hexagonal CdS(11-20) with a δ-Ni2Si(100) overlayer was studied in r2SCAN+rVV10 (remark: this method failed a lab check: work of separation), where its work of separation equals 1.68 J/m².

Ru(0001) on W2C(111) (ζ-Fe2N structure) was studied in r2SCAN+rVV10 (remark: this method failed its lab check), where its work of separation equals 4.38 J/m², its work of adhesion (at most twice the metal's surface energy) equals 4.38 J/m² and its contact angle equals 69 degrees.

the Si3N4(0001) (β-silicon nitride structure)–Ir(001) interface was studied in r2SCAN+rVV10 (remark: this method failed its lab check), where its work of separation equals 2.61 J/m², its work of adhesion (at most twice the metal's surface energy) equals 2.61 J/m² and its contact angle equals 105 degrees.

the HfO2(101) (tetragonal zirconia structure)–Al(111) interface was studied in r2SCAN+rVV10 (remark: this method failed its lab check), where its work of separation equals 1.01 J/m², its work of adhesion (at most twice the metal's surface energy) equals 1.01 J/m² and its contact angle equals 91 degrees.

Within r2SCAN+rVV10, rhombohedral MnTiO3(0001) with a SiO2(101) [P41212] overlayer is found to have a work of separation of 1.25 J/m², a shortest distance across of 1.79 Å and an interface dipole of 3.65 eV.

Fm-3m YSe(100) on R-3m RbSmSe2(10-11) was studied in r2SCAN+rVV10 (remark: this method failed a lab check: work of separation), where its work of separation equals 0.46 J/m².

Ag(111) on RuO2(100) (rutile structure) was studied in r2SCAN+rVV10, where its work of separation equals 1.15 J/m², its work of adhesion (at most twice the metal's surface energy) equals 1.15 J/m², its contact angle equals 94 degrees and its spacing equals 1.92 Å.

orthorhombic ZnSiN2(010) with a L12 NbRh3(110) overlayer was studied in r2SCAN+rVV10 (remark: this method failed a lab check: work of separation), where its work of separation equals 2.71 J/m².

Within r2SCAN+rVV10, tetragonal Ba3In2O6(001) with a cubic K2PdCl6(100) overlayer is found to have a work of separation of 0.31 J/m², a shortest distance across of 2.67 Å and an interface dipole of 0.38 eV.

orthorhombic BaTiO3(100) with a cubic ScNiSb(100) overlayer was studied in r2SCAN+rVV10, where its work of separation equals 1.59 J/m², its shortest distance across equals 1.80 Å and its interface dipole equals -0.10 eV.

tetragonal Hf3Te2(001) with a marcasite-type CuSe2(010) overlayer was studied in r2SCAN+rVV10, where its work of separation equals 0.39 J/m², its shortest distance across equals 3.58 Å and its contact potential equals 1.07 eV.

Within r2SCAN+rVV10, hexagonal AlN(11-20) with a cubic ZnS(110) overlayer is found to have a work of separation of 1.03 J/m², a shortest distance across of 1.95 Å and an interface dipole of 0.64 eV.

Ca(111) on V2C(110) (ζ-Fe2N structure) was studied in r2SCAN+rVV10, where its work of separation equals 2.17 J/m², its work of adhesion (at most twice the metal's surface energy) equals 1.12 J/m², its contact angle equals 0 degrees and its spacing equals 1.92 Å.

Within r2SCAN+rVV10, wurtz-stannite Cu2CdSiS4(110) with a rhombohedral NaScO2(10-14) overlayer is found to have a work of separation of 0.52 J/m², a shortest distance across of 2.22 Å and an interface dipole of -1.00 eV.

hexagonal InGaO3(0001) with a monoclinic MoO2(100) overlayer was studied in r2SCAN+rVV10 (remark: this method failed a lab check: work of separation), where its work of separation equals 1.52 J/m².

Within r2SCAN+rVV10, chalcopyrite CuBS2(101) with a tetragonal TiAlN2(001) [rock salt (100)] overlayer (remark: this method failed a lab check: work of separation) is found to have a work of separation of 1.46 J/m².

Within r2SCAN+rVV10, cubic ScPt3(111) with a hexagonal Hf(0001) overlayer is found to have a work of separation of 4.92 J/m², a shortest distance across of 2.75 Å and a contact potential of -0.38 eV.

P-1 HfZrO4(110) [baddeleyite (110)] on P-1 CaGe2O5(10-1) was studied in r2SCAN+rVV10, where its work of separation equals 1.75 J/m², its shortest distance across equals 1.75 Å and its interface dipole equals -2.47 eV.

tetragonal InGaAs2(100) [zincblende (110)] with a tetragonal AlInAs2(100) [zincblende (110)] overlayer was studied in r2SCAN+rVV10, where its work of separation equals 1.72 J/m², its shortest distance across equals 2.46 Å and its interface dipole equals -0.03 eV.

cubic AlP(110) with an orthorhombic RuAs2(010) overlayer was studied in r2SCAN+rVV10, where its work of separation equals 1.76 J/m², its shortest distance across equals 2.48 Å and its interface dipole equals -0.29 eV.

the C(111) (diamond structure)–AgMg(110) interface was studied in r2SCAN+rVV10 (remark: this method failed its lab check), where its work of separation equals 1.02 J/m², its work of adhesion (at most twice the metal's surface energy) equals 1.02 J/m² and its contact angle equals 94 degrees.

Within r2SCAN+rVV10, monoclinic ZrO2(111) with a tetragonal TiAl(110) overlayer (remark: this method failed a lab check: work of separation) is found to have a work of separation of 1.73 J/m².

cubic RuAl(110) with a rhombohedral PdCoO2(01-12) overlayer was studied in r2SCAN+rVV10, where its work of separation equals 2.83 J/m², its shortest distance across equals 1.96 Å and its contact potential equals 0.34 eV.

cubic Rb2Te(110) with an orthorhombic GeS(001) overlayer was studied in r2SCAN+rVV10, where its work of separation equals 0.40 J/m², its shortest distance across equals 2.71 Å and its interface dipole equals 0.93 eV.